Relaxed structures from a DFT study of cleavage through a sheet of Zn on Al sites in the (10-10) plane of AlN (P63mc); wurtzite structure, 1.62 Zn per nm² or 1 per 4 primitive cells of the plane, neutral cell, cut between atomic planes 1.79 Å apart, with Al and N outermost on both sides

They can include metastable forms, forms that only their symmetry keeps from distorting, and reference structures, such as a clean host or a free molecule. Many lattices were held, and may come from another functional. Learned potentials proposed many of the starting structures, and made any amorphous part.

A slab (31 Al, 32 N and 1 Zn atoms), relaxed in r2SCAN with the first 16 atoms held:
64
Lattice="6.2097 -4.9754 0 6.2097 4.9754 0 0 0 21.5" pbc="T T F"
N 6.209 -4.375 9.835
Al 3.104 -2.476 9.835
Al 6.209 -2.476 9.835
Al 9.314 -2.476 9.835
N 3.104 0.6 9.835
N 6.209 0.6 9.835
N 9.314 0.6 9.835
Al 6.209 2.499 9.835
Al 6.209 -4.964 11.628
N 3.104 -1.887 11.628
N 6.209 -1.887 11.628
N 9.314 -1.887 11.628
Al 3.104 0.011 11.628
Al 6.209 0.011 11.628
Al 9.314 0.011 11.628
N 6.209 3.088 11.628
N 3.104 -2.381 6.312
N 6.209 -2.381 6.312
N 9.314 -2.381 6.312
N 6.209 2.594 6.313
Al 6.209 -4.109 6.57
Al 3.104 0.866 6.57
Al 6.209 0.866 6.571
Al 9.314 0.866 6.57
Al 4.657 -1.79 7.029
Al 7.762 -1.79 7.029
Al 4.657 3.186 7.029
Al 7.762 3.186 7.029
N 1.552 0.102 7.105
N 4.657 0.102 7.106
N 7.762 0.102 7.106
N 10.867 0.102 7.105
N 4.657 -1.9 8.984
N 7.762 -1.9 8.984
Al 1.552 -0.029 9.02
Al 4.657 -0.03 9.021
Al 7.761 -0.03 9.021
Al 10.866 -0.029 9.02
N 4.657 3.076 8.985
N 7.761 3.076 8.985
Al 4.662 -2.48 12.505
Al 7.756 -2.48 12.505
N 1.55 0.598 12.509
N 4.656 0.6 12.504
N 7.762 0.6 12.504
N 10.869 0.598 12.509
Al 4.653 2.485 12.478
Al 7.765 2.485 12.478
N 4.578 -1.851 14.288
N 7.84 -1.851 14.288
N 4.663 3.103 14.321
N 7.755 3.103 14.321
Al 1.583 0.023 14.364
Al 4.651 0.013 14.382
Al 7.768 0.013 14.382
Al 10.835 0.023 14.364
Al 6.209 2.363 14.941
Al 3.115 2.365 14.962
Al 9.303 2.365 14.962
N 6.209 -4.425 15.122
Zn 6.209 -2.533 15.082
N 6.209 0.612 15.13
N 3.109 0.614 15.167
N 9.309 0.614 15.167

A slab (31 Al, 32 N and 1 Zn atoms), relaxed in r2SCAN with the first 16 atoms held:
64
Lattice="6.2097 -4.9754 0 6.2097 4.9754 0 0 0 21.5" pbc="T T F"
N 6.209 -4.375 9.835
Al 3.104 -2.476 9.835
Al 6.209 -2.476 9.835
Al 9.314 -2.476 9.835
N 3.104 0.6 9.835
N 6.209 0.6 9.835
N 9.314 0.6 9.835
Al 6.209 2.499 9.835
Al 6.209 -4.964 11.628
N 3.104 -1.887 11.628
N 6.209 -1.887 11.628
N 9.314 -1.887 11.628
Al 3.104 0.011 11.628
Al 6.209 0.011 11.628
Al 9.314 0.011 11.628
N 6.209 3.088 11.628
N 3.104 -2.381 6.316
N 6.209 -2.381 6.315
N 9.314 -2.381 6.316
N 6.209 2.595 6.315
Al 6.209 -4.109 6.572
Al 3.104 0.866 6.571
Al 6.209 0.866 6.57
Al 9.314 0.866 6.571
Al 4.657 -1.79 7.031
Al 7.761 -1.79 7.031
Al 4.657 3.186 7.032
Al 7.761 3.186 7.032
N 1.552 0.102 7.106
N 4.657 0.102 7.105
N 7.761 0.102 7.105
N 10.866 0.102 7.106
N 4.656 -1.897 8.988
N 7.762 -1.897 8.988
Al 1.551 -0.026 9.022
Al 4.656 -0.027 9.021
Al 7.762 -0.027 9.021
Al 10.866 -0.026 9.022
N 4.657 3.078 8.99
N 7.761 3.078 8.99
Al 4.654 2.467 12.45
Al 7.763 2.467 12.45
Al 4.658 -2.5 12.46
Al 7.76 -2.5 12.46
N 1.552 0.59 12.473
N 4.657 0.59 12.473
N 7.761 0.59 12.473
N 10.866 0.59 12.473
N 4.58 -2.393 14.34
N 7.838 -2.393 14.34
Al 1.552 0.71 14.433
Al 4.635 0.671 14.414
Al 7.783 0.671 14.414
Al 10.866 0.71 14.433
N 4.673 2.571 14.371
N 7.745 2.571 14.371
Al 3.075 -1.635 14.923
Al 9.342 -1.635 14.923
Al 6.209 3.354 14.897
N 6.209 -4.868 15.143
Zn 6.209 -1.725 15.065
N 3.093 0.097 15.162
N 6.209 0.141 15.154
N 9.325 0.097 15.162

A slab (31 Al, 32 N and 1 Zn atoms, net moment 1 μB), relaxed in r2SCAN with the first 16 atoms held:
64
Lattice="6.2097 -4.9754 0 6.2097 4.9754 0 0 0 21.5" pbc="T T F"
N 6.209 -4.375 9.835
Al 3.104 -2.476 9.835
Al 6.209 -2.476 9.835
Al 9.314 -2.476 9.835
N 3.104 0.6 9.835
N 6.209 0.6 9.835
N 9.314 0.6 9.835
Al 6.209 2.499 9.835
Al 6.209 -4.964 11.628
N 3.104 -1.887 11.628
N 6.209 -1.887 11.628
N 9.314 -1.887 11.628
Al 3.104 0.011 11.628
Al 6.209 0.011 11.628
Al 9.314 0.011 11.628
N 6.209 3.088 11.628
N 3.104 -2.382 6.315
N 6.209 -2.383 6.314
N 9.314 -2.382 6.315
N 6.209 2.594 6.315
Al 6.209 -4.111 6.573
Al 3.104 0.865 6.571
Al 6.209 0.865 6.57
Al 9.314 0.865 6.571
Al 4.657 -1.791 7.031
Al 7.761 -1.791 7.031
Al 4.656 3.185 7.032
Al 7.761 3.185 7.032
N 1.552 0.101 7.107
N 4.657 0.101 7.105
N 7.761 0.101 7.105
N 10.866 0.101 7.107
N 4.656 -1.898 8.988
N 7.762 -1.898 8.988
Al 1.551 -0.027 9.022
Al 4.656 -0.028 9.019
Al 7.762 -0.028 9.019
Al 10.867 -0.027 9.022
N 4.657 3.078 8.99
N 7.761 3.078 8.99
Al 4.655 2.479 12.448
Al 7.763 2.479 12.448
Al 4.659 -2.505 12.462
Al 7.759 -2.505 12.462
N 1.553 0.585 12.475
N 4.66 0.595 12.484
N 7.758 0.595 12.484
N 10.865 0.585 12.475
N 4.576 -2.384 14.336
N 7.841 -2.384 14.336
Al 1.557 0.73 14.443
Al 4.599 0.706 14.408
Al 7.819 0.706 14.408
Al 10.86 0.73 14.443
N 4.673 2.593 14.37
N 7.745 2.593 14.37
Al 3.082 -1.611 14.915
Al 9.336 -1.611 14.915
Al 6.209 3.393 14.876
Zn 6.209 -1.757 15.085
N 6.209 0.141 15.112
N 6.209 -4.837 15.153
N 3.092 0.115 15.191
N 9.325 0.115 15.191

A slab (31 Al, 32 N and 1 Zn atoms, net moment 1 μB), relaxed in r2SCAN with the first 16 atoms held:
64
Lattice="6.2097 -4.9754 0 6.2097 4.9754 0 0 0 21.5" pbc="T T F"
N 6.209 -4.375 9.835
Al 3.104 -2.476 9.835
Al 6.209 -2.476 9.835
Al 9.314 -2.476 9.835
N 3.104 0.6 9.835
N 6.209 0.6 9.835
N 9.314 0.6 9.835
Al 6.209 2.499 9.835
Al 6.209 -4.964 11.628
N 3.104 -1.887 11.628
N 6.209 -1.887 11.628
N 9.314 -1.887 11.628
Al 3.104 0.011 11.628
Al 6.209 0.011 11.628
Al 9.314 0.011 11.628
N 6.209 3.088 11.628
N 3.104 -2.382 6.311
N 6.209 -2.382 6.311
N 9.314 -2.382 6.311
N 6.209 2.593 6.31
Al 6.209 -4.11 6.568
Al 3.104 0.865 6.569
Al 6.209 0.865 6.57
Al 9.314 0.865 6.569
Al 4.657 -1.791 7.029
Al 7.762 -1.791 7.029
Al 4.657 3.184 7.028
Al 7.761 3.184 7.028
N 1.551 0.101 7.105
N 4.656 0.101 7.106
N 7.762 0.101 7.106
N 10.867 0.101 7.105
N 4.657 -1.9 8.985
N 7.762 -1.9 8.985
Al 1.552 -0.029 9.018
Al 4.657 -0.03 9.02
Al 7.761 -0.03 9.02
Al 10.866 -0.029 9.018
N 4.657 3.076 8.985
N 7.761 3.076 8.985
Al 4.66 -2.476 12.505
Al 7.758 -2.476 12.505
N 1.545 0.596 12.518
N 4.653 0.6 12.504
N 7.765 0.6 12.504
N 10.873 0.596 12.518
Al 4.653 2.48 12.475
Al 7.765 2.48 12.475
N 4.569 -1.846 14.282
N 7.849 -1.846 14.282
N 4.667 3.094 14.326
N 7.751 3.094 14.326
Al 1.616 0.004 14.351
Al 4.648 0.011 14.389
Al 7.77 0.011 14.389
Al 10.802 0.004 14.351
Al 6.209 2.325 14.928
Al 3.113 2.355 14.961
Al 9.305 2.355 14.961
N 6.209 -4.401 15.072
Zn 6.209 -2.476 15.075
N 6.209 0.585 15.144
N 3.107 0.608 15.184
N 9.311 0.608 15.184

A periodic cell of the crystal with a sheet of the guest (31 Al, 32 N and 1 Zn atoms), relaxed in r2SCAN with its height free:
64
Lattice="6.2097 -4.9754 0 6.2097 4.9754 0 0 0 10.7955" pbc="T T T"
Al 6.21 -4.968 0.917
N 3.104 -1.888 0.902
N 9.316 -1.888 0.902
Al 3.104 0.014 0.901
Al 6.21 0.012 0.903
Al 9.315 0.014 0.901
N 6.21 3.077 0.909
N 6.21 -1.864 1.007
Al 4.654 -2.476 1.814
Al 7.765 -2.476 1.814
N 1.554 0.597 1.807
N 4.653 0.603 1.803
N 7.767 0.603 1.803
N 10.865 0.597 1.807
Al 4.655 2.501 1.805
Al 7.764 2.501 1.805
N 4.648 -1.889 3.61
N 7.771 -1.889 3.61
Al 1.554 0.013 3.602
Al 4.657 0.009 3.598
Al 7.762 0.009 3.598
Al 10.866 0.013 3.602
N 4.66 3.089 3.597
N 7.759 3.089 3.597
N 6.21 -4.374 4.5
Al 3.098 -2.477 4.497
Al 6.21 -2.473 4.496
Al 9.321 -2.477 4.497
N 3.107 0.6 4.498
N 6.21 0.6 4.497
N 9.313 0.6 4.498
Al 6.21 2.499 4.498
Al 6.21 -4.961 6.296
N 3.097 -1.886 6.282
N 6.21 -1.887 6.292
N 9.323 -1.886 6.282
Al 3.108 0.012 6.292
Al 6.21 0.013 6.294
Al 9.312 0.012 6.292
N 6.21 3.09 6.293
Al 4.65 -2.474 7.184
Al 7.769 -2.474 7.184
N 1.555 0.598 7.193
N 4.659 0.607 7.192
N 7.761 0.607 7.192
N 10.864 0.598 7.193
Al 4.657 2.504 7.192
Al 7.763 2.504 7.192
N 4.57 -1.86 8.937
N 7.849 -1.86 8.937
Al 1.566 0.01 8.985
Al 4.659 0.017 8.99
Al 7.761 0.017 8.99
Al 10.853 0.01 8.985
N 4.662 3.082 8.992
N 7.757 3.082 8.992
N 6.21 -4.498 9.901
Al 3.103 -2.473 9.901
Zn 6.21 -2.464 9.904
Al 9.317 -2.473 9.901
N 3.106 0.603 9.901
N 6.21 0.603 9.9
N 9.314 0.603 9.901
Al 6.21 2.507 9.903

A periodic cell of the crystal with a sheet of the guest (31 Al, 32 N and 1 Zn atoms, net moment 1 μB), relaxed in r2SCAN with its height free:
64
Lattice="6.2097 -4.9754 0 6.2097 4.9754 0 0 0 10.798" pbc="T T T"
Al 6.211 -4.962 0.936
N 3.105 -1.888 0.895
N 9.317 -1.888 0.895
Al 3.109 0.012 0.895
Al 6.211 0.006 0.902
Al 9.314 0.012 0.895
N 6.211 3.085 0.896
N 6.211 -1.877 1.003
Al 4.653 -2.476 1.811
Al 7.77 -2.476 1.811
N 1.56 0.598 1.803
N 4.657 0.604 1.798
N 7.765 0.604 1.798
N 10.863 0.598 1.803
Al 4.655 2.501 1.798
Al 7.767 2.501 1.798
N 4.649 -1.888 3.606
N 7.773 -1.888 3.606
Al 1.557 0.013 3.599
Al 4.659 0.009 3.594
Al 7.763 0.009 3.594
Al 10.865 0.013 3.599
N 4.663 3.09 3.59
N 7.76 3.09 3.59
N 6.211 -4.374 4.494
Al 3.099 -2.475 4.492
Al 6.211 -2.472 4.493
Al 9.324 -2.475 4.492
N 3.109 0.602 4.493
N 6.211 0.599 4.494
N 9.313 0.602 4.493
Al 6.211 2.499 4.492
Al 6.211 -4.962 6.289
N 3.096 -1.885 6.277
N 6.211 -1.887 6.289
N 9.327 -1.885 6.277
Al 3.111 0.011 6.285
Al 6.211 0.012 6.291
Al 9.311 0.011 6.285
N 6.211 3.091 6.287
Al 4.649 -2.474 7.177
Al 7.774 -2.474 7.177
N 1.558 0.598 7.186
N 4.66 0.607 7.191
N 7.763 0.607 7.191
N 10.865 0.598 7.186
Al 4.66 2.505 7.187
Al 7.762 2.505 7.187
N 4.565 -1.874 8.932
N 7.858 -1.874 8.932
Al 1.59 0.014 8.97
Al 4.659 0.007 8.986
Al 7.764 0.007 8.986
Al 10.832 0.014 8.97
N 4.672 3.088 8.991
N 7.75 3.088 8.991
N 6.211 -4.512 9.896
Al 3.098 -2.473 9.896
Al 9.324 -2.473 9.896
Zn 6.211 -2.403 9.893
N 3.113 0.604 9.898
N 6.211 0.591 9.897
N 9.309 0.604 9.898
Al 6.211 2.497 9.896
